| crystal | symmetry | case | theory | result |
|---|---|---|---|---|
| Ta4CrW3N4 | I4mm | +3% biaxial strain in the (001) plane | PBEsol+DMFT | largest persistent d-electron local moment in the paramagnet 0.110 Bohr magnetons; largest unscreened (instantaneous) d-shell local moment 1.854 Bohr magnetons; quasiparticle mass enhancement factor m*/mb 1.058 |
| monoclinic CsCr₅Se₈ | C2/m, monoclinic | - | PBEsol+DMFT | largest persistent d-electron local moment in the paramagnet 3.213 Bohr magnetons; largest unscreened (instantaneous) d-shell local moment 3.422 Bohr magnetons |